First-principles data

With DFT (r2SCAN), we obtain for β-Ga an energy of formation of 0.08 eV/atom.
With DFT (r2SCAN), we obtain for MnB₄ (Pnnm) an energy of formation of -0.23 eV/atom.